Formula & System & Theory & Remark & Result \\
\hline
Zn$_2$SnO$_4$ (P$_{4122}$) with a 3.12% Zr fraction on the Zn sublattice (7.7×10²⁰ cm⁻³) & charge-neutral periodic doping, site bonded to 6 oxygen atoms, cell fixed to the undoped r2SCAN lattice, dopant site symmetry 2, no spin-orbit interaction & LAK on r2SCAN geometries & not checked against measurements; another form is close in energy, and other methods may prefer it & shift caused by doping in the lowest of the levels split from the top of the valence band -0.257 eV; spectral weight carried by the lowest component of the split valence band maximum 9 %; ΔE on doping of the 2nd-lowest split VBM level 0.011 eV; SW of the 2nd-lowest VBM sublevel 78 % \\
wurtzite GaN co-doped with Sr (8.33% of cation sites) and Sn (8.33% of cation sites) & unstressed single-domain crystal, disorder represented by a single Ga$_{40}$Sr$_4$Sn$_4$N$_{48}$ quasirandom cell & LDA & the same calculation in r2SCAN+rVV10 missed its lab check & piezoelectric tensor component d$_{33}$ 3.9 pm/V; piezoelectric tensor component d$_{31}$ -2.0 pm/V; piezoelectric tensor component d$_{15}$ -4.9 pm/V; effective d33,f of a film clamped by its substrate, along c 2.60 pm/V \\